RPBE gives the Σ3 (111)[1-10] symmetric tilt grain boundary in bcc W (pulled along its normal at 0 K with the lateral lattice held, 30-site bicrystal 4.5 Å across at its narrowest with boundaries 14 Å apart, 520 eV cutoff, strain counted from the clean bicrystal's length, tension positive) a σ_nn(ε = 0%) of -0.2 GPa, a σ_nn(ε = 3%) of 10.2 GPa, a σ_nn(ε = 6%) of 19.1 GPa, a σ_nn(ε = 9%) of 26.4 GPa, a σ_nn(ε = 12%) of 31.7 GPa and a σ_nn(ε = 15%) of 35.6 GPa.

r2SCAN meta-GGA gives the Σ3 (111)[1-10] symmetric tilt grain boundary in fcc Ir (0 K tensile test along the boundary normal without Poisson contraction, 12-site bicrystal, smallest width 2.7 Å, boundary separation 13 Å, cutoff energy 450 eV, strain referenced to the pristine bicrystal length, tensile positive) (remark: not fully relaxed) a σ_nn(ε = 12.75%) of 33.3 GPa, a σ_nn(ε = 13.5%) of 24.8 GPa and a σ_nn(ε = 15%) of 27.5 GPa.

RPBE predicts that Se segregated to a substitutional site at the Σ5 (310)[001] STGB in fcc Cu (0.20 nm² of GB area per Se atom, stretched perpendicular to the GB plane at 0 K, in-plane lattice parameters fixed, bicrystal of 40 sites, 3.6 Å minimum width, GBs 12 Å apart, strain measured from the undoped bicrystal length, tension taken as positive) has a σ_nn(ε = 0%) of -3.2 GPa, a σ_nn(ε = 3%) of 1.2 GPa, a σ_nn(ε = 6%) of 4.7 GPa, a σ_nn(ε = 9%) of 7.2 GPa and a σ_nn(ε = 12%) of 8.2 GPa.

RPBE predicts that the bcc Mo Σ9(114)[1-10] symmetric tilt grain boundary containing interstitial N (0.21 nm² of GB area per N atom, stretched perpendicular to the GB plane at 0 K, in-plane lattice parameters fixed, bicrystal of 36 sites, 4.5 Å minimum width, GBs 14 Å apart, strain measured from the undoped bicrystal length, tension taken as positive) has a σ_nn(ε = 12%) of 18.7 GPa.

RPBE predicts that Ga segregated to a substitutional site at the Σ5 (310)[001] STGB in fcc Ag (0.27 nm² of GB area per Ga atom, stretched perpendicular to the GB plane at 0 K, in-plane lattice parameters fixed, bicrystal of 40 sites, 4.1 Å minimum width, GBs 13 Å apart, strain measured from the undoped bicrystal length, tension taken as positive) has a σ_nn(ε = 0%) of 0.6 GPa, a σ_nn(ε = 3%) of 2.7 GPa, a σ_nn(ε = 6%) of 4.3 GPa, a σ_nn(ε = 9%) of 5.6 GPa, a σ_nn(ε = 12%) of 6.5 GPa and a σ_nn(ε = 12.75%) of 6.5 GPa.

DFT (PBEsol) gives the Σ9 (221)[1-10] symmetric tilt grain boundary in CsCl-type NiAl (0 K tensile test along the boundary normal without Poisson contraction, 56-site bicrystal, smallest width 4.0 Å, boundary separation 14 Å, cutoff energy 450 eV, strain referenced to the pristine bicrystal length, tensile positive) (remark: a lower structure of the boundary may exist; not fully relaxed) a σ_nn(ε = 23.25%) of 15.2 GPa and a σ_nn(ε = 24%) of 14.8 GPa.

DFT (PBEsol) predicts that the Σ3 (111)[1-10] symmetric tilt grain boundary in fcc Rh (0 K tensile test along the boundary normal without Poisson contraction, 12-site bicrystal, smallest width 2.7 Å, boundary separation 13 Å, cutoff energy 450 eV, strain referenced to the pristine bicrystal length, tensile positive) (remark: not fully relaxed) has a σ_nn(ε = 15.75%) of 27.4 GPa, a σ_nn(ε = 16.5%) of 28.6 GPa and a σ_nn(ε = 18%) of 22.7 GPa.